| compound | case | theory | remark | result |
|---|---|---|---|---|
| gas-phase DEA reaction SiFCl3 + e⁻ → SiFCl2⁻ + Cl | - | PBE0-D3(BJ)//ωB97X-D3(BJ) | not checked against measurements | thermodynamic threshold (T = 0 K) 2.01 eV |
| MgCp2 adsorbed on bare Ir(111) | 0.98 intact molecules per nm² | r2SCAN+rVV10 | partly dissociated, with a bond stretched by over 18% | slab deformation energy 0.34 eV; molecular deformation energy on adsorption 3.63 eV; interaction energy (E_int) of the distorted fragments, adsorbate and surface -6.04 eV; Ec^nl contribution to E_ads -0.99 eV |